A neutral O vacancy (6-fold site) in tetragonal SrTiO3 (I4/mcm) (40-atom cell, from the pure elements) was studied in DFT (PBEsol), where its formation energy equals 5.33 eV.

Within DFT (r2SCAN), neutral Ge_Si in GeSi (R3̄m) (64-atom cell, Si-rich) is found to have a formation energy of -0.02 eV.

Within PW91, a neutral Mo vacancy in Mg2TaMoO6 (R3) (40-atom cell, from the pure elements) (remark: not the ground state; doubtful: it includes the strain energy of another functional's geometry) is found to have a formation energy of 0.51 eV.

Neutral Hᵢ in rock-salt zinc(II) oxide (32-atom cell, Zn-rich) was studied in DFT (PBEsol) (remark: doubtful), where its formation energy equals 1.80 eV.

Within WC, neutral V_Zn in K₄P₂Zn (R3̄m) (under +1% of biaxial strain in the (0001) plane, 28-atom cell, from the pure elements) (remark: doubtful: it includes the strain energy of another functional's geometry) is found to have a formation energy of 1.82 eV.

Within MACE-MPA-0 (machine-learned potential), neutral W_Se (site 2 of 3) in MoSSe₃W (P3m1) (24-atom cell, from the pure elements) (remark: doubtful: it includes the strain energy of another functional's geometry) is found to have a formation energy of 4.60 eV.

Within DFT (PBEsol), neutral V_Te (next to 4 Hg) in Hg₂MgTe₃ (P3m1) (24-atom cell, from the pure elements) is found to have a formation energy of 1.41 eV.

Within PBE+D3(BJ), neutral V_As (next to 1 Ga and 3 In) in Al₂As₅Ga₂In (Cm) (30-atom cell, from the pure elements) (remark: doubtful: it includes the strain energy of another functional's geometry) is found to have a formation energy of 1.49 eV.

Neutral Ag_Y in AgMgY (P31m) (27-atom cell, from the pure elements) was studied in r2SCAN+D3(BJ)-ATM (remark: doubtful: it includes the strain energy of another functional's geometry), where its formation energy equals 1.50 eV.

Within optB88-vdW, a neutral Sb-on-Te antisite (next to 3 Ge and 3 Te) in hexagonal GeSb2Te4 (R-3m) (28-atom cell, from the pure elements) is found to have a formation energy of 0.39 eV.

Neutral V_S in Ge₂STe (Cm) (36-atom cell, from the pure elements) was studied in DFT-LDA, where its formation energy equals 2.43 eV.

Within DFT-LDA, neutral V_S (site 2 of 3) in S₃SeSnTi (P3m1) (24-atom cell, from the pure elements) (remark: doubtful: it includes the strain energy of another functional's geometry) is found to have a formation energy of 2.97 eV.

Within rSCAN, a neutral Ga interstitial in wurtzite GaAs (P63mc) (36-atom cell, As-rich) (remark: doubtful: it includes the strain energy of another functional's geometry) is found to have a formation energy of 3.68 eV.

Neutral V_Si (site 1 of 3) in Ge₄Si₃Sn (I2₁2₁2₁) (32-atom cell, from the pure elements) was studied in PET-MAD-S 1.6 (machine-learned potential), where its formation energy equals 2.64 eV.

Neutral C_Si (site 4 of 4) in C₅MoSi₄ (R3m) (40-atom cell, from the pure elements) was studied in DFT (PBEsol), where its formation energy equals 3.54 eV.

Neutral V_Mn (next to 1 As, 4 Cu and 4 Sb) in AsCu₂Mn₂Sb (P4mm) (24-atom cell, from the pure elements) was studied in DFT (PBEsol) (remark: not the ground state), where its formation energy equals -0.86 eV.

Within DFT-LDA, neutral V_O (3-fold site) in MgO₄Sn₂ (Imma) (28-atom cell, from the pure elements) is found to have a formation energy of 3.91 eV.

Neutral V_Cd (site 2 of 2) in Cd₂MgO₆Zn₃ (P3m1) (36-atom cell, from the pure elements) was studied in DFT (PBEsol) (remark: doubtful: it includes the strain energy of another functional's geometry), where its formation energy equals 4.61 eV.

Neutral V_Tl in antiperovskite NTi₃Tl (35-atom cell, from the pure elements) was studied in DFT (PBE), where its formation energy equals 2.04 eV.

Neutral V_Cu in CuHgZr₄ (P4/mmm) (24-atom cell, from the pure elements) was studied in PET-OMat-S (machine-learned potential), where its formation energy equals 1.21 eV.

Within LAK, neutral V_In (site 3 of 3) in BiIn₃O₆ (R3) (30-atom cell, from the pure elements) (remark: doubtful: it includes the strain energy of another functional's geometry) is found to have a formation energy of 5.99 eV.

Within PBE+D3(BJ), neutral V_N (site 1 of 8) in Ge₅N₈Si (Pm) (28-atom cell, from the pure elements) (remark: doubtful: it includes the strain energy of another functional's geometry) is found to have a formation energy of 3.50 eV.

Within SevenNet-l3i5 (machine-learned potential), neutral V_O (site 3 of 3) in Ga₂O₅Ti (C2/c) (32-atom cell, from the pure elements) is found to have a formation energy of 5.12 eV.

Within DFT (PBE), neutral V_As (site 2 of 5) in Al₄As₅Ga (Cm) (30-atom cell, from the pure elements) is found to have a formation energy of 3.76 eV.

Neutral V_Br in a sheet of BaBrI (36-atom cell, from the pure elements) was studied in SevenNet-l3i5 (machine-learned potential), where its formation energy equals 2.35 eV.

Neutral V_Pt in Mn₂Ni₅Pt (P4/mmm) (32-atom cell, from the pure elements) was studied in MACE-MPA-0 (machine-learned potential), where its formation energy equals 2.19 eV.

Neutral Se_S (site 2 of 2) in S₂Se₃TeZn₆ (P3m1) (36-atom cell, from the pure elements) was studied in SevenNet-l3i5 (machine-learned potential), where its formation energy equals 0.06 eV.

Within DFT (r2SCAN), neutral Snᵢ in Ge₂Si₃Sn (P3m1) (under +1% of biaxial strain in the (0001) plane (on the ordered crystal's own axes), 24-atom cell, from the pure elements) (remark: doubtful: it includes the strain energy of another functional's geometry) is found to have a formation energy of 3.99 eV.

Within MACE-MPA-0+D3(BJ) (machine-learned potential), neutral V_Hf in HfZrO₄ (hafnium zirconate) (P4̄m2) (24-atom cell, from the pure elements) is found to have a formation energy of 16.47 eV.

Within DFT (PBE), neutral V_Ga (site 1 of 2) in Ga₂N₃Y (P3m1) (24-atom cell, from the pure elements) is found to have a formation energy of 6.42 eV.

A neutral Ge vacancy in CoNi3GeSi3 (Pm) (32-atom cell, from the pure elements) was studied in DFT (PBEsol), where its formation energy equals 2.41 eV.

Within DFT (PBEsol), neutral V_O (next to 3 Mg and 1 Zn) in CdMgO₄Zn₂ (P3m1) (32-atom cell, from the pure elements) is found to have a formation energy of 5.20 eV.